compound  symmetry  case  functional  remark  result
ScGaAl  -  (001) film, about 8 Å thick (on the ordered crystal's own axes)  PBEsol  -  N(E) within ~0.2 eV of E$_{F}$ 0.631 states/eV per atom
HfTi$_{2}$O  Cmmm  (100)-oriented surface, slab thickness = 11.4 Å  r²SCAN+D3(BJ)  -  N(E) within ~0.2 eV of E$_{F}$ 0.755 states/eV per atom
LaIr$_{2}$GeP  P4/nmm  (100)-oriented surface, slab thickness = 4.1 Å  PBEsol  doubtful  N(E) within ~0.2 eV of E$_{F}$ 0.692 states/eV per atom
Ca$_{2}$VIr$_{3}$  P6$_{3}$/mmc  (10-10)-oriented surface, slab thickness = 4.7 Å  r²SCAN+SOC  -  N(E) within ~0.2 eV of E$_{F}$ 0.967 states/eV per atom
TiNb$_{2}$Ga$_{2}$  P4/mbm  (101)-oriented surface, slab thickness = 12.4 Å  HSE06  -  N(E) within ~0.2 eV of E$_{F}$ 0.465 states/eV per atom
MgScGa  -  (110)-oriented film, about 9 Å thick, with lanthanum in place of the outermost scandium  PBEsol  -  N(E) within ~0.2 eV of E$_{F}$ 0.332 states/eV per atom
ZrAg$_{2}$  I4/mmm  (100)-oriented surface, slab thickness = 7.0 Å  HSE06  -  N(E) within ~0.2 eV of E$_{F}$ 0.520 states/eV per atom
MgPd2Zn  P4/mmm  -  LDA  -  N(E) within ~0.2 eV of E$_{F}$ 0.270 states/eV per atom; average Fermi velocity 9.156 10⁵ m/s
Au$_{3}$GeSb  P-1  (010)-oriented surface, slab thickness = 6.2 Å  vdW-DF2  -  N(E) within ~0.2 eV of E$_{F}$ 0.424 states/eV per atom
LaAu$_{2}$Ag$_{2}$  I4/mmm  (100)-oriented surface, slab thickness = 4.0 Å  PBEsol  -  N(E) within ~0.2 eV of E$_{F}$ 0.806 states/eV per atom
YScAg4  Cmmm  -  r2SCAN  -  N(E) within ~0.2 eV of E$_{F}$ 0.388 states/eV per atom
BaCu$_{2}$Al  P6$_{3}$/mmc  (10-10)-oriented surface, slab thickness = 7.4 Å  optPBE-vdW  -  N(E) within ~0.2 eV of E$_{F}$ 0.565 states/eV per atom